Simulation summary

DFT-r2SCAN predicts that scandium aluminum oxide (Sc2AlO) [P63/mmc] has a calculated electronic band gap of 0.00 eV.

DFT-HSE06 predicts that bromine trifluoride [Cmc21] has a calculated electronic band gap of 4.07 eV.

DFT-HSE06 gives BeGa2O4 [P21/m] a calculated electronic band gap of 4.68 eV.

DFT-HSE06 predicts that Cd3AsBr3 [Pm] has a calculated electronic band gap of 1.73 eV.